{"compound": "orthorhombic CaAg10Zn2", "space_group": "#69", "method": "DFT-r2SCAN", "bulk modulus K [GPa]": 89}
{"compound": "tetragonal TbSF", "space_group": "#129", "method": "DFT-r2SCAN", "ion-clamped dielectric constant (r²SCAN)": 5.37}
{"compound": "Hg2CdS3", "space_group": "Cc", "method": "DFT-HSE06", "cell volume per atom [Å^3/atom]": 25.8}
{"compound": "NbSe2Br2", "space_group": "P-1", "method": "AMSET without the carriers' screening of phonons (r²SCAN's bands fitted to HSE06's, with spin-orbit coupling)", "AMSET-calculated hole mobility μ_h at 600 K [cm2/V·s]": 3, "maximum p-type power factor at 600 K from AMSET [μW/(cm K²)]": 3.7, "p-type Seebeck coefficient S (10¹⁹ cm⁻³, 600 K, AMSET) [μV K⁻¹]": 505, "maximum p-type thermoelectric figure of merit at 600 K (assumed κ_L)": 0.21, "AMSET hole mobility along the second-best axis at 600 K [cm2/V·s]": 2, "1/τ_POP (holes, pure crystal, 600 K) [per ps]": 213.6}
{"compound": "cubic TlPaO3", "space_group": "#221", "method": "DFT-PBEsol", "min ω_opt(Γ) [cm⁻¹]": 48.5, "maximum phonon frequency ω_max at the Gamma point (no NAC) [cm⁻¹]": 428}
{"compound": "Ge2VO6", "space_group": "P42/mnm", "method": "r²SCAN+U", "bulk modulus K [GPa]": 256}
{"compound": "ScMgSbTe", "space_group": "P63mc", "method": "r²SCAN+rVV10", "modulus of rigidity (G) [GPa]": 30, "E [GPa]": 78}
{"compound": "rhombohedral Ca4MnO5", "space_group": "#166", "method": "DFT-r2SCAN", "ρ [g cm⁻³]": 3.74, "energy relative to competing phases [meV per atom]": 27, "cohesive energy (E_coh) [eV atom⁻¹]": 5.51}
{"compound": "tetragonal Rb2HgSnSe4", "space_group": "#121", "method": "DFT-HSE06", "computed min. direct gap [eV]": 2.44}
{"compound": "orthorhombic Mn3Ir5", "space_group": "#65", "system": "(110) face", "method": "DFT-r2SCAN", "surface energy per unit area [J m-2]": 2.57}
{"compound": "rhombohedral InAlAs2", "space_group": "#160", "method": "DFT-r2SCAN", "bulk modulus K [GPa]": 66}
{"compound": "orthorhombic Hf2O", "space_group": "#58", "system": "(010) face", "method": "DFT-r2SCAN", "work function [eV]": 3.91}